According to HSE06, the scandium-gallium pair (ScMg–GaMg) in rock-salt magnesium monoxide (charge +1, spin 1/2, about C2v symmetry, nucleus: Mg with 6 O at 2.08 to 2.11 Å, 4.13 Å from the atom with the most spin, mean of 2 alike) (remark: this charge is never the stable one; the isotropic part lacks core polarization) has a principal ²⁵Mg hyperfine value (smallest in size) of -4.24 MHz, a principal ²⁵Mg hyperfine value (middle in size) of -4.24 MHz and a principal ²⁵Mg hyperfine value (largest in size) of -4.97 MHz.